Computed values

| compound | space group | functional | result |
|---|---|---|---|
| K2Ni3As4 | Fmmm | GGA-PBE | magnetic moment 0.00 μB per atom |
| LuCr3Se6 | C2/m | r2SCAN+rVV10 | splitting of the conduction edge between the spins 0.00 eV |
| Li5TlO3 | R3m | r2SCANh | formation energy -1.72 eV per atom |
| ThMnCuGe2 | P4/nmm | r²SCAN | volume 18.2 Å³ per atom |
| Y2Cu2SeS3 | P-1 | r²SCAN | magnetic moment 0.00 μB per atom |
| La2Ni8Zn9 | R-3m | r²SCAN | volume 14.4 Å³ per atom |
| CoS2O7 | C2 | r2SCAN+U | density 3.21 g/cm³ |
| Sr2CuUO6 | P4/mmm | r2SCAN+U | largest atomic moment 0.52 μB; magnetisation 0.00 T; lead of parallel spins over the best other order -96 meV per magnetic atom |
| PaPt2Sn2 | P2_1/m | r²SCAN | magnetic moment 0.00 μB per atom |
| Li10Sm2Zn3 | I4/mmm | r²SCAN | formation energy -0.10 eV per atom |
| Ba3FeSbO7 | I4mm | r2SCAN linear response, mean field | mean-field Néel temperature by linear response 676 K |
| NbNiB | Cmcm | GGA-PBE | bulk modulus 239 GPa |